Formula & Symmetry & System & Theory & Density of electronic states g(E) within roughly 0.4 eV on either side of the Fermi level [states/eV per atom] \\
\hline
Sc4Hf3ZrN8 & R-3m & N-site P (next to 2 Hf, 3 Sc and 1 Zr), 1 out of 16 & DFT-HSE06 & 0.196 \\
Ba8CuGa2 & C2/m & - & DFT (LDA) & 0.979 \\